| crystal | space group | theory | result |
|---|---|---|---|
| C2 O6 Rb2 Zn1 | R-3m, No. 166 | HSE06 | theoretical band gap 5.12 eV |
| Pb4IF7 | Cmcm | r²SCAN | volume 19.1 Å³/atom |